First-principles data

compound	symmetry	functional	remark	heat of formation [eV per atom]	experimental value
In$_{2}$Te	No. 12	DFT (PBEsol)	-	-0.13	In2Te (phase not stated): formation enthalpy = -19.1 kcal/mol (298 K)
Al$_{4}$LaO$_{12}$Sc$_{3}$	No. 229	r2SCAN meta-GGA	-	-3.32	-
AsBa$_{2}$GaPd$_{6}$	No. 166	r2SCAN+SOC	doubtful: it includes the strain energy of another functional's geometry	-0.71	-
Al$_{4}$GaZn$_{3}$	No. 166	r2SCAN meta-GGA	-	0.05	-